First-principles data

YBi7Zn16V8O48 (P1) was studied in r²SCAN, where its rigidity modulus equals 35 GPa and its Young's modulus of elasticity equals 92 GPa. Within r²SCAN+U, Ba<sub>16</sub>GaMn<sub>7</sub>O<sub>32</sub> (C2/m, #12) is found to have a rigidity modulus of 51 GPa and a Young's modulus of elasticity of 132 GPa. Within r²SCAN, Cu<sub>3</sub>IO<sub>4</sub> (Fm-3m, #225) is found to have a rigidity modulus of 53 GPa and a Young's modulus of elasticity of 142 GPa. Within r²SCAN, Gd<sub>2</sub>Os (I4/mmm, #139) is found to have a rigidity modulus of 26 GPa and a Young's modulus of elasticity of 68 GPa.